Simulation summary

* SnAsS₃ (R3̄): r²SCAN-L direction-averaged hole mass mh (harmonic mean) 0.815 m0